DFT results

formula; space group; method; electron effective mass [electron masses]
Hf2(PO4)2(SO4); Cc; DFT (r2SCAN); 7.10